{"compound": "Si(001)/SiO2 interface, model 2", "system": "Si dangling bond (backed by three Si, a model of the Pb1 centre) near the interface, 1.1 Å into the Si from interface 2, total charge +1, reaction: Si-H + H in a bond of the channel → bare Si + H2", "method": "hybrid DFT (HSE06)", "remark": "one path at one site in one model; an end point may not be fully relaxed; this method missed its lab check", "IS energy vs. isolated DB⁰ + H2(g) + h⁺ at the Si VBM [eV]": -0.33, "energy of the activated complex (ref. neutral DB alone, H2(g) and one hole at the Si VB edge) [eV]": 0.55, "energy of the final configuration relative to an isolated uncharged dangling bond, H2 in vacuum and a hole at the valence-band maximum of silicon [eV]": 0.13}
{"compound": "grain-boundary diffusion of H along the Σ11 (113)[1-10] symmetric tilt boundary of fcc Al", "method": "RPBE", "remark": "the same calculation in r2SCAN missed its lab check", "E_segr vs the solute in its ground-state site in bulk Al (<0 = bound) [eV]": -0.17}
{"compound": "the aqueous cleavage of the Ge-Si bond of GeH2(SiH3)-SiH3 (a cluster model of SiGe) by HF2⁻ with NH4⁺", "system": "3 further explicit waters, etchant at 1 mol/L, its parts already together, direct path with no adduct", "method": "ωB97M-V/C-PCM//B3LYP-D4", "remark": "this method missed its lab check", "ΔG of the reactant complex vs. separated reactants (25 °C) [kJ mol⁻¹]": 37.1, "ΔG‡ relative to separated reactants (Ge-F forming, Ge-Si breaking, H transfer, 25 °C) [kJ mol⁻¹]": 171.2, "product-complex free energy at 25 °C, referenced to the free reactants [kJ mol⁻¹]": 28.8}
{"compound": "calcium-doped HfO2 in the polar Pca2_1 phase, Ca on 3.12% of cation sites with compensating V_O on 1.56% of O sites", "system": "(001) film with εxx = εyy = -3% in the film plane, one quasirandom Hf31CaO63 supercell, monodomain, index 1 for the long axis, index 3 for the polarization direction relative to fluorite", "method": "DFT (r2SCAN)", "remark": "not checked against measurements", "stiffness coefficient C11 [GPa]": 472, "stiffness coefficient C22 [GPa]": 406, "stiffness coefficient C33 [GPa]": 444, "stiffness coefficient C23 [GPa]": 163, "stiffness coefficient C13 [GPa]": 151, "stiffness coefficient C12 [GPa]": 217}
{"compound": "bare (001) surface of C54-TiSi2", "system": "O atom (bonded to C and Al, and to Ti of the surface) of intact adsorbed AlMe2(OiPr), adsorbed at a surface density of 0.64 × 10¹⁴ per cm²", "method": "PBEsol ΔSCF on r²SCAN+rVV10 geometries", "remark": "not checked against measurements; the thin slab distorts; the surface is metastable, as it has a lower form; a bond of the surface opens", "core-level O 1s binding-energy shift (relative to O bonded to C and Al in gaseous AlMe2(OiPr), after adding the adsorbate-free surface's work function) [eV]": -1.13}
{"compound": "Cu2O(100) with bridging OH at an areal density of 5.6/nm², standing in for copper's native oxide", "system": "reaction HfCl4 → HfCl3* + Cl* at a full inhibitor layer of butanethiol (bound by BuSH + OH* → C4H9S* + H2O; 5.6 per nm²), less one molecule per cell,, cell footprint 1.43 nm²", "method": "rev-vdW-DF2//r²SCAN+rVV10", "remark": "not checked against measurements; from a constrained structure, not a true saddle; the top may be a constrained point on the way into the layer", "ETS − E(separated reactants) [eV]": 0.69, "ΔETS = ETS(with inhibitor) − ETS(without inhibitor), best site on each surface [eV]": 1.50}
{"compound": "non-crystalline InGaZnO4", "system": "In atom (bonded to 5 O; 3.45 Å from the defect) at an O vacancy (charge +2; the missing O was bonded to 1 Ga and 3 Zn; nearest metals Zn at 2.1 Å, Zn at 2.6 Å, Zn at 2.7 Å, Ga at 2.9 Å and In at 3.5 Å)", "method": "HSE06 on r²SCAN geometries", "remark": "such values missed their lab check, which had only other elements; a learned potential made the glass; the sign means little, as η is near 1", "¹¹⁵In quadrupolar coupling constant C_Q [MHz]": -103}
{"compound": "monoclinic HfO2", "system": "phosphorus hopping between interstitial positions, path: the lowest for long-range travel within one plane, charge -1", "method": "DD-r²SCAN", "remark": "not checked against measurements", "lowest principal value of the elastic dipole difference, saddle point minus orientation-averaged ground state (positive = expansive) [eV]": 3.5, "ΔP2 (ΔP1 ≤ ΔP2 ≤ ΔP3), principal values of the saddle-point elastic dipole minus the orientation-averaged ground-state dipole, positive = expansive [eV]": 18.9, "maximum eigenvalue of the elastic dipole difference P_saddle − ⟨Pgs⟩, with ⟨ ⟩ the average over orientations (positive = expansive) [eV]": 23.3}
{"compound": "gaseous CdCl2 in the saturated vapor over solid CdCl2", "system": "layered structure, space group R-3m, 1 formula unit per primitive cell", "method": "rev-vdW-DF2", "remark": "this method missed its lab check on differences between like compounds; melting and decomposition are ignored; this functional's sublimation energies depend on the pseudopotentials", "molar fraction at a saturation vapour pressure of 1 Torr": 1}
{"compound": "subsurface interstitial H under the Pt(111) surface", "system": "2.1 H atoms/nm², most stable site up to 2.15 Å deep", "method": "rev-vdW-DF2", "ν_min(H) (lowest of 3 modes, fixed host) [cm^-1]": 519, "H vib. freq. (fixed host, 2nd highest of 3 modes) [cm^-1]": 532, "ν_max(H) (highest of 3 modes, fixed host) [cm^-1]": 1302}
{"compound": "Cu2Al3", "space_group": "#164", "system": "point defect Cl_i", "method": "RPBE", "remark": "not checked against measurements", "formation energy above that of the most favorable Cl site, at the Cu-rich extreme where the formation energy of a native defect falls to zero [eV]": 0.81, "formation energy above that of the most favorable Cl site, at the Al-rich extreme where the formation energy of a native defect falls to zero [eV]": 1.13, "defect formation energy relative to the lowest-energy Cl site, with chemical potentials halfway between their extremes [eV]": 0.97}
{"compound": "bare Cu(111) surface", "system": "ordered monolayer of the alkyne C6H10 (R-C≡CH → RCC* + ½ H2, R = butyl)", "method": "optB88-vdW on rev-vdW-DF2 geometries", "remark": "not checked against measurements; a small difference, which magnifies errors", "reaction energy per additional molecule as coverage goes from 3.64 to 4.55 nm⁻² (negative if favourable) [eV]": -0.9, "reaction energy per additional molecule as coverage goes from 4.55 to 5.21 nm⁻² (negative if favourable) [eV]": -0.8}
{"compound": "Ge on S's site in free-standing monolayer GeS (puckered)", "method": "r²SCAN+rVV10 with spin–orbit coupling", "remark": "an unsure charge correction; such values missed their lab check", "(+1/+2) thermodynamic transition level above the valence band edge [eV]": -0.90, "(+1/+2) thermodynamic transition level below the conduction band edge [eV]": 2.85, "(+2/+1) charge transition level relative to the vacuum level [eV]": -6.23, "(-2/-1) thermodynamic transition level above the valence band edge [eV]": 2.35, "(-2/-1) thermodynamic transition level below the conduction band edge [eV]": -0.39, "(-1/-2) charge transition level relative to the vacuum level [eV]": -2.99}
{"compound": "SiOCH model surface of methylated a-SiO2 (2.8 Si-CH3/nm², 1.4 OH/nm²)", "system": "reaction [C5H9O2]* + Ru(EtCp)2 → EtCp* + [C5H9O2]Ru(EtCp) (Ru(EtCp)2 = bis(ethylcyclopentadienyl)ruthenium) at a full inhibitor layer of pivalic acid (bound by tBuCOOH + OH* → C5H9O2* + H2O; 0.7 per nm²), cell footprint 1.45 nm²", "method": "ωB97M-V//r²SCAN+rVV10", "remark": "not checked against measurements; one patch of a glass that a learned potential made; the slab may have a lower form", "net reaction energy with reactants and products at infinite separation [eV]": 2.96}
{"compound": "wurtzite GaN", "system": "point defect W_i, charge +3, spin 1/2, about Cs symmetry, nucleus: Ga with 3 N at 1.94 to 1.95 Å, 1 W at 2.40 Å and 5 Ga at 2.48 to 2.56 Å, part of the defect, 2.4 Å from the atom with the most spin", "method": "hybrid DFT (HSE06)", "remark": "the isotropic part lacks core polarization", "gallium-69 contact hyperfine constant [MHz]": -512, "anisotropic part (A∥ − a_iso)/2 of the ⁶⁹Ga hyperfine interaction [MHz]": -11.6}
{"compound": "4H-SiC", "system": "point defect In_Si, Si_h site, net magnetic moment 1 μB when the charge is 0 and 0 μB when it is -1", "method": "DFT (r2SCAN)", "remark": "such values missed their lab check", "0 K emission peak width (FWHM) for capture of a CBM electron by the 0 charge state [eV]": 0.30}
{"compound": "amorphous Si3N4, surface groups: 4.3 NH2/nm² + 4.3 NH/nm²", "system": "bis(ethylcyclopentadienyl)ruthenium adsorbed on a full inhibitor layer of butanoic acid (bound by nPrCOOH + NH2* → C4H7O2* + NH3; 4.3 per nm²), less one molecule per cell,, cell footprint 1.16 nm²", "method": "r²SCAN+rVV10", "remark": "one patch of a glass that a learned potential made; the slab has a lower form", "closest H···H contact between the adsorbed molecule and the inhibitor layer [angstrom]": 2.15, "z-position of the precursor Ru relative to the top heavy atom of the undisturbed layer [angstrom]": 0.9, "net molecular charge in the adsorbed state (Bader partitioning) [e]": 0.02}
{"compound": "Si", "space_group": "Fd-3m", "system": "recoiling Si atom, bonded to 4 Si, 144-atom cell at 0 K, kicked about 3° off [-2-1-1], 59° from pointing at a bonded neighbour, on a line that passes 0.8 Å from the Si atom 4.4 Å ahead, one trajectory after a recoil of 11.9 eV", "method": "HSE06 on r²SCAN geometries", "remark": "not checked against measurements", "trajectory maximum of E_pot − E_pot(perfect crystal) [eV]": 11.24}
{"compound": "Ir", "space_group": "Fm-3m", "system": "free-standing 1.24 nm diameter [110] nanowire, 23 atoms per repeat", "method": "RPBE on rescaled r²SCAN geometries", "remark": "not checked against measurements", "energy per atom relative to the bulk crystal at 0 K [eV/atom]": 0.723, "(E − E_bulk)/A at 0 K (A the nominal surface area) [J/m²]": 2.47}
{"compound": "wurtzite-structure GaN with 16.7% of its cation sites occupied by B", "system": "(0001) film, +3% epitaxial strain, one Ga40B8N48 SQS supercell, single-domain state", "method": "r²SCAN+rVV10", "remark": "this method missed its lab check", "d33,f (clamped film, out-of-plane) [pm/V]": 2.82}
{"compound": "gas-phase reaction Hf(NMe2)3(OiPr) → HfH(NMe2)3 + Me2CO", "method": "CCSD(T)//PBE0-D3(BJ)", "remark": "not checked against measurements", "ΔrH(298 K) [kJ mol⁻¹]": 227.2}
{"compound": "the reactant complex of the gas-phase protolysis GaF3 + HCl → GaClF2 + HF", "system": "singlet", "method": "PBE0-D3(BJ)//ωB97X-D3(BJ)", "remark": "not checked against measurements", "H_rel (298 K, separated reactants as zero) [kJ mol⁻¹]": -45.2}
{"compound": "bare α-Al2O3 (0001) substrate", "system": "I atom (bonded to Si) of intact adsorbed SiH2I2, adsorbed at a surface density of 0.73 × 10¹⁴ per cm²", "method": "PBEsol ΔSCF on r²SCAN+rVV10 geometries", "remark": "its lab check passed, but had no case like this; at best metastable, as a reacted form is lower", "I 3d5/2 XPS peak position on a binding-energy scale zeroed at the adsorbate-free surface's vacuum level and calibrated with one measured line [eV]": 625.26}
{"compound": "wurtzite BeO", "space_group": "#186", "system": "point defect Zn_Be, q = -2", "method": "r²SCAN + T-matrix", "remark": "not checked against measurements; the defect's scattering is probably a little low; a weak resonance can come from the cell's size", "phonon-scattering resonance frequency f_res [THz]": 4.0}
{"compound": "amorphous indium-zinc oxide (5:1 In:Zn)", "system": "O atom (bonded to 3 In and 1 Zn; 3.26 Å from the defect) at an O vacancy holding two H (charge +2; as one H on metal and a hydroxyl; the missing O was bonded to 4 In and 1 Zn; nearest metals Zn at 2.0 Å, In at 2.3 Å, In at 2.6 Å, In at 2.7 Å and In at 2.8 Å)", "method": "LAK on r²SCAN geometries", "remark": "such values missed their lab check; a learned potential made the glass; the sign means little, as η is near 1", "¹⁷O quadrupolar coupling constant C_Q [MHz]": -1.52}
{"compound": "clean RuAl(110)", "system": "etch step HF(g) → F (on 1 Al) + H (on 1 Al and 2 Ru) (HF breaking its H-F bond), simulation cell with a 1.00 nm² cross-section parallel to the surface", "method": "transition-state theory on rev-vdW-DF2//r²SCAN+rVV10", "remark": "not checked against measurements; its electronic state is in doubt; r2SCAN+rVV10's magnetism here may be an artefact", "log10 of the reaction rate per free site (s⁻¹) from the gas at 1 Torr and 250 °C": 4.6, "log10 of the reaction rate per free site (s⁻¹) from the gas at 1 Torr and 600 °C": 4.2, "log10 k_ads→TS (s⁻¹) at 25 °C, adsorbed state as reactant": 10.7, "log10 k_ads→TS (s⁻¹) at 250 °C, adsorbed state as reactant": 11.3}
{"compound": "TiN(111) with a full monolayer of O at the next-layer N lattice sites and 1/3 ML H bonded to O", "system": "reaction OH* + AcOH → OAc* + H2O (AcOH = acetic acid), cell footprint 0.93 nm²", "method": "rev-vdW-DF2//r²SCAN+rVV10", "remark": "r2SCAN+rVV10 missed its lab check on barriers; a lower path may exist; the saddle may be that of another motion", "transition-state energy relative to the adsorbed state [eV]": 2.56, "ETS − E(separated reactants) [eV]": 1.68}
{"compound": "monoclinic ZrO2", "system": "(Ge_Zr–V_O) defect complex, charge state 0, at the O site coordinated by 3 Zr at 2.05–2.16 Å", "method": "DFT (r2SCAN)", "remark": "such values missed their lab check", "initial-state O 1s core-level binding energy shift relative to the pristine crystal for an atom 3.0 Å from the defect center (higher value of 2 inequivalent site types at that distance) [eV]": 0.19, "oxygen 1s initial-state core-level shift (CLS) in binding energy with respect to the pristine crystal, for the one atom with the lower value among 2 inequivalent types 3.1 Å from the center of the defect [eV]": 0.11, "initial-state O 1s core-level binding energy shift relative to the pristine crystal for an atom 3.1 Å from the defect center (higher value of 2 inequivalent site types at that distance) [eV]": 0.51, "initial-state shift in O 1s core-electron binding energy (ΔCEBE) from its perfect-crystal value, for a single atom 3.3 Å from the defect center [eV]": 0.17, "initial-state shift in O 1s core-electron binding energy (ΔCEBE) from its perfect-crystal value, for a single atom 3.4 Å from the defect center [eV]": -0.53, "initial-state shift in O 1s core-electron binding energy (ΔCEBE) from its perfect-crystal value, for a single atom 4.0 Å from the defect center [eV]": 0.04}
{"compound": "otherwise H-covered Si(110)", "system": "reaction Ge2H5* → GeH* + GeH4(g) (elimination from an adsorbed fragment; the group's GeH3 leaves with one of its own H atoms) at two bonded surface atoms (Ge-Ge2H5 and Ge-H), 1.25 nm² cell", "method": "r²SCAN+rVV10", "zero-point energy correction to the reaction energy to the separated products [eV]": -0.07}
{"compound": "the gas-phase ligand exchange WF6 + SiH(CH3)3 → WHF5 + SiF(CH3)3", "method": "ωB97X-D3(BJ)", "reaction entropy ΔSr (298 K, 1 bar) [J/(mol K)]": 37.8, "ΔZPE_rxn [kJ mol⁻¹]": -1.1}
{"compound": "Mo(HCl)NCl* dissociation to MoNCl* + HCl* on β-Mo2N(001) (Mo/N termination)", "method": "harmonic transition-state theory on RPBE//rev-vdW-DF2", "log₁₀ of the forward rate constant kf (s⁻¹) at 200 °C": 5.9, "log₁₀ of the forward rate constant kf (s⁻¹) at 300 °C": 7.1, "log₁₀ of the forward rate constant kf (s⁻¹) at 400 °C": 7.9, "log10 of the backward rate constant in site⁻¹ s⁻¹ at 300 °C and unit coverages": 6.8}
{"compound": "S at the Rh(111)/TiN(111) coincidence interface with N-terminated TiN", "system": "one solute atom per 1.00 nm², with TiN strained -0.4% and -0.4% to fit a 16:13 surface-cell match at 13.9° rotation", "method": "DFT-PBEsol", "remark": "not checked against measurements; an idealized interface, with no sites tried inside the TiN", "impurity segregation energy from substitutional solution in bulk rhodium, energetically most favourable site (negative if bound) [eV]": -0.96}